DFT results

Crystal & Case & Theory & Remark & O–Mg bond length [Å] & Substrate–adsorbate bond distance d(O–Si) [Å] \\
\hline
pristine MgO(100) & surface O atom (bonded to 4 Mg, and to Si of the adsorbate; 0.5 Å above the adsorbate-free surface's top heavy atom) beside intact adsorbed SiCl4, coverage = 0.71/nm2 & r2SCAN+rVV10 & a bond of the surface opens & 2.29 & 1.65 \\